{"formula": "LaFeSe3", "sg": "Pm-3m", "case": "on the lattice of LaFeS3", "xc": "DFT (PBE)", "electronic density of states near the Fermi level (within about 0.2 eV) [states/eV per atom]": 0.978, "spin polarisation near the Fermi level [%]": -68.75, "maximum atom-resolved spin moment [μ_B]": 2.061}